Simulation summary

Zn2Ni9Hf [P4/mmm, #123] / r2SCAN meta-GGA / log-log slope of magnetic moment versus volume 1.01 / inverse volume compressibility 194 GPa
Y5Sn2Bi2 [Cmce] / r2SCAN+rVV10 / log-log slope of magnetic moment versus volume 0.40 / inverse volume compressibility 61.8 GPa